Computed values

GaSbSe$_{5}$Sn (P6$_{3}$mc); r²SCAN+rVV10; total magnetic moment per atom: 0.00 μB per atom
FeCrO3 (C2/m); r²SCAN+U; total magnetic moment per atom: 0.00 μB per atom
CrGa$_{3}$N$_{3}$V$_{5}$ (P31m); r²SCAN (remark: the magnetic order is undecided); total magnetic moment per atom: 0.03 μB per atom
Bi$_{4}$Te$_{5}$ (C2/m); HSE06+D3; total magnetic moment per atom: 0.00 μB per atom